First-principles data

Cr2 Li3 Pa1 Te6 (space group C2/m, #12) by r2SCAN+rVV10 -> nearest-neighbour bond length d(Cr–Te) 2.85 angstrom, nearest-neighbour bond length d(Li–Te) 2.86 angstrom, nearest-neighbour bond length d(Pa–Te) 3.02 angstrom
Co9 Hf1 Y2 (space group R-3m, #166) by r²SCAN -> distance between nearest cobalt atoms 2.35 angstrom, nearest-neighbour bond length d(Hf–Co) 2.83 angstrom, nearest-neighbour bond length d(Y–Co) 2.87 angstrom
C14H8ClCrHgNO3 (space group P21, #4) by r2SCAN+rVV10 -> nearest-neighbour bond length d(H–C) 1.08 angstrom, nearest-neighbour bond length d(C–O) 1.16 angstrom, nearest-neighbour bond length d(N–C) 1.33 angstrom, distance between nearest carbon atoms 1.39 angstrom, nearest-neighbour bond length d(Cr–C) 1.81 angstrom, nearest-neighbour bond length d(Hg–C) 2.07 angstrom
Cs1 O3 Pa1 (space group Pm-3m, #221) by r²SCAN -> nearest-neighbour bond length d(Pa–O) 2.21 angstrom, nearest-neighbour bond length d(Cs–O) 3.13 angstrom
ScCoGe (space group P-62m) by r²SCAN -> nearest-neighbour bond length d(Co–Ge) 2.45 angstrom, nearest-neighbour bond length d(Sc–Ge) 2.72 angstrom
Ni8 Rh6 Zn1 (space group P-1, #2) by r²SCAN -> nearest-neighbour bond length d(Ni–Rh) 2.50 angstrom, distance between nearest nickel atoms 2.54 angstrom, nearest-neighbour bond length d(Rh–Zn) 2.58 angstrom
paraelectric SbSI by r2SCAN+rVV10 -> nearest-neighbour bond length d(Sb–S) 2.48 angstrom, nearest-neighbour bond length d(Sb–I) 3.11 angstrom
Ge1 La1 (space group Cmcm, #63) by r²SCAN -> distance between nearest germanium atoms 2.68 angstrom, nearest-neighbour bond length d(La–Ge) 3.17 angstrom
F6 Hg1 K2 Rb1 (space group P21/c, #14) by r²SCAN -> nearest-neighbour bond length d(Hg–F) 2.10 angstrom, nearest-neighbour bond length d(K–F) 2.57 angstrom, nearest-neighbour bond length d(Rb–F) 2.71 angstrom
SbO2H5Cl6 (space group C2/c) by r2SCAN+rVV10 -> nearest-neighbour bond length d(O–H) 0.98 angstrom, nearest-neighbour bond length d(H–Cl) 2.20 angstrom, nearest-neighbour bond length d(Sb–Cl) 2.37 angstrom
Si1 W2 (space group Fddd, #70) by r²SCAN -> distance between nearest silicon atoms 2.44 angstrom, nearest-neighbour bond length d(W–Si) 2.53 angstrom
Cu3 Pd3 Sc2 (space group Pmmm, #47) by r²SCAN -> nearest-neighbour bond length d(Pd–Cu) 2.70 angstrom, distance between nearest copper atoms 2.71 angstrom, nearest-neighbour bond length d(Sc–Pd) 2.72 angstrom
Tl3La2DyTe6 (space group C2/m) by r2SCAN+rVV10 -> nearest-neighbour bond length d(Dy–Te) 3.10 angstrom, nearest-neighbour bond length d(La–Te) 3.22 angstrom, nearest-neighbour bond length d(Tl–Te) 3.43 angstrom
Mg2Rh2AgZn5 (space group P4/mbm) by r²SCAN -> nearest-neighbour bond length d(Rh–Zn) 2.53 angstrom, nearest-neighbour bond length d(Mg–Rh) 2.60 angstrom, nearest-neighbour bond length d(Ag–Zn) 2.77 angstrom
Ag2 F8 Ge1 Na1 (space group P2/m, #10) by r2SCAN+rVV10 -> nearest-neighbour bond length d(Ge–F) 1.79 angstrom, nearest-neighbour bond length d(Ag–F) 2.16 angstrom, nearest-neighbour bond length d(Na–F) 2.16 angstrom
In3 Ir2 Sr3 (space group C2/m, #12) by r²SCAN -> distance between nearest iridium atoms 2.56 angstrom, nearest-neighbour bond length d(Ir–In) 2.74 angstrom, nearest-neighbour bond length d(Sr–Ir) 2.88 angstrom, nearest-neighbour bond length d(Sr–In) 3.33 angstrom
Ba1 Cs1 O4 Pu1 (space group I4mm, #107) by r²SCAN -> nearest-neighbour bond length d(Pu–O) 1.98 angstrom, nearest-neighbour bond length d(Ba–O) 2.80 angstrom, nearest-neighbour bond length d(Cs–O) 2.82 angstrom
MnCo2GaN (space group P4/mmm) by r²SCAN -> nearest-neighbour bond length d(Co–N) 1.88 angstrom, nearest-neighbour bond length d(Mn–N) 1.92 angstrom, nearest-neighbour bond length d(Mn–Ga) 2.67 angstrom
Ga1 Pt1 (space group Pnma, #62) by r²SCAN -> nearest-neighbour bond length d(Pt–Ga) 2.55 angstrom
As7 Pd12 Y2 (space group P-3, #147) by r²SCAN -> nearest-neighbour bond length d(Pd–As) 2.45 angstrom, nearest-neighbour bond length d(Y–As) 3.12 angstrom
ordered Ba0.5Sr0.5NpO3 (space group Cmmm, #65) by r2SCAN+U -> nearest-neighbour bond length d(Np–O) 2.23 angstrom, nearest-neighbour bond length d(Sr–O) 2.72 angstrom, nearest-neighbour bond length d(Ba–O) 2.75 angstrom
Au1 La1 Pt1 Y1 (space group Amm2, #38) by r²SCAN -> nearest-neighbour bond length d(La–Pt) 2.91 angstrom, nearest-neighbour bond length d(Pt–Au) 3.00 angstrom, nearest-neighbour bond length d(Y–Au) 3.02 angstrom
Ca4RhCuZn2 (space group P-6m2) by r2SCAN+rVV10 -> nearest-neighbour bond length d(Cu–Zn) 2.44 angstrom, nearest-neighbour bond length d(Rh–Zn) 2.44 angstrom, nearest-neighbour bond length d(Ca–Rh) 3.06 angstrom, nearest-neighbour bond length d(Ca–Zn) 3.06 angstrom
C20H15BrO3S (space group P21, #4) by r2SCAN+rVV10 -> nearest-neighbour bond length d(C–H) 1.08 angstrom, nearest-neighbour bond length d(C–O) 1.22 angstrom, distance between nearest carbon atoms 1.34 angstrom, nearest-neighbour bond length d(C–S) 1.73 angstrom, nearest-neighbour bond length d(C–Br) 1.89 angstrom